Calculated properties

| Crystal | Case | Method | Remark | Quadrupole coupling C_Q of ¹⁷O [MHz] |
|---|---|---|---|---|
| amorphous InGaZnO4 (cooled at 270 K/ps) | O atom (bonded to 1 In and 3 Zn at 1.92 to 2.12 Å), defect-free, quenched sample 3 | r2SCAN with semicore states | such values missed their lab check; a learned potential made the glass | 2.43 |